DFT results

Formula  System  Theory  Remark  ¹⁷O quadrupole coupling constant (C_Q) [MHz]
amorphous InGaZnO4 of low density (4.75 g/cm³)  O atom (bonded to 1 In, 1 Ga and 1 Zn at 1.80 to 2.07 Å), defect-free, quenched sample 3  LAK on r2SCAN geometries  such values missed their lab check; a learned potential made the glass  5.20